First-principles data

Crystal  Space group  System  Theory  Remark  Result
Cs2Np3O14Se2  P-1, #2  Np-237 Moessbauer spectrometry  DFT (r2SCAN)  -  average Mössbauer isomer shift (IS) referenced to NpAl2 -48 mm/s
DyN3O9  P21/c, #14  -  r²SCAN+rVV10  -  bulk elastic modulus 28 GPa
Cl8Cs3RbZn2  P-3m1, #164  -  r²SCAN+rVV10 shifted to the HSE06 gap  -  direct absorption onset at α = 1 μm⁻¹ 6.11 eV; calculated optical absorption onset relative to E_g 0.04 eV; direct absorption onset at α = 10 μm⁻¹ 7.03 eV; linear absorption coefficient (direct transitions, 589 nm) 0.00 per μm; η_max of an ideal 0.5 μm thick solar cell (direct transitions only) 0.0 %
Al7Ba2Cu  P-4m2, #115  -  DFT (r2SCAN)  -  plasma energy 3.50 eV; rms electron group velocity at E_F 5.48 ×10⁵ m/s; ρ_0 × λ 23.4 ×10⁻¹⁶ Ω m²; lowest plasma frequency ω_p 2.63 eV; largest intraband plasma frequency 3.86 eV; best-axis ρλ 19.7 ×10⁻¹⁶ Ω m²
HfTi5Sn3  P63/mcm  -  DFT (r2SCAN)  -  magnetic moment per atom 0.0 μ_B/atom
Ba2N4SrW  Pmn21, #31  -  r²SCAN with spin–orbit coupling  -  valence-band spin splitting Δ_v 0.00 meV; valence-band spin-splitting constant 0.08 eV Å; spin-splitting energy ΔE (CB) 0.00 meV
Pr2CoPtO6  P21/c  -  r²SCAN+U  -  elastic constant C46 -6.6 GPa
AgSn3Sr  Cmcm, #63  -  DFT (r2SCAN)  -  volume 28 A^3/atom
YMg2Rh  Cmcm  -  DFT (r2SCAN)  -  mean Bader effective charge Q_B of Y 1.46 e; mean Bader effective charge Q_B of Mg 1.09 e; mean Bader effective charge Q_B of Rh -3.65 e
Te2Ti6Zn  P-62m, #189  -  DFT (r2SCAN)  -  bulk elastic modulus 120 GPa
ZrIr5  Cmmm  -  DFT (r2SCAN)  -  volume 15 A^3/atom
tetragonal tungsten bronze K2LaNb5O15  P4/mbm, #127  -  DFT (r2SCAN)  -  K-site V_zz 1.58 ×10²¹ V/m²; asymmetry parameter η of the K EFG tensor 0.51; abs(C_Q) for K 2.31 MHz; highest K NQR frequency 1.20 MHz; La-site V_zz 1.08 ×10²¹ V/m²; asymmetry parameter η of the La EFG tensor 0.00
NaPu3S4  Cmmm  -  DFT (r2SCAN)  -  saturation magnetisation μ_0M_s 1.07 T; spin polarisation at the Fermi level 93 %
CsMgSbTe3  Cmc21, #36  -  r²SCAN+rVV10  -  m_h* along a 0.29 m₀; effective mass of holes in the c direction 0.55 m₀; m*_h,b 0.84 m₀
Cs2NbAtBr5  Fmm2  -  r²SCAN+rVV10  -  avg. Bader vol. (Cs) 37.9 Å3; avg. Bader vol. (Nb) 13.8 Å3; avg. Bader vol. (At) 47.3 Å3; avg. Bader vol. (Br) 38.1 Å3
Dy3HfRb3S8  R-3m, #166  -  hybrid DFT (HSE06)  4f levels left out  calculated E_g^dir 2.84 eV
AlCa2Ga4Pd3  P-4m2, #115  -  DFT (r2SCAN)  -  rigidity modulus 25.2 GPa; Young's modulus E 69.0 GPa; Poisson's ratio 0.37; density 6.20 g/cm^3; bulk modulus of elasticity 85.1 GPa; Ranganathan–Ostoja-Starzewski anisotropy index 0.31
Br8LaNaPb2  P2/m, #10  -  r²SCAN shifted to the HSE06 gap with spin–orbit coupling  -  direct absorption onset at α = 1 μm⁻¹ 3.60 eV; calculated optical absorption onset relative to E_g 0.28 eV; direct absorption onset at α = 10 μm⁻¹ 3.75 eV; linear absorption coefficient (direct transitions, 589 nm) 0.00 per μm; η_max of an ideal 0.5 μm thick solar cell (direct transitions only) 0.9 %
C12H12F5NO4Ti  P-1, #2  -  r²SCAN+rVV10  -  splitting of the top two valence bands 0.02 eV
YGa4Al  Pmma  -  DFT (r2SCAN)  -  lightness (L*) 90; CIELAB red-green coordinate a* -1; CIELAB b* (+ yellow, − blue) 0.00; chroma C* 1
GaMg14Ni  Amm2, #38  -  DFT (r2SCAN)  -  enthalpy of formation 0.0 eV/atom
C5H4AgN2O6Re  P21/c, #14  -  r²SCAN+rVV10 shifted to the HSE06 gap  -  refractive index n along [010] at λ = 589 nm 1.81; n(589 nm) for E ⊥ bc 1.90; n_c(589 nm) 1.99
RhSr3Zn  Pmmn, #59  -  DFT (r2SCAN)  -  interband imaginary permittivity ε″ at 3 eV 6.5; interband imaginary permittivity ε″ at 5 eV 2.2
NiPtSn2  P-3m1, #164  -  DFT (r2SCAN)  -  enthalpy of formation -0.4 eV/atom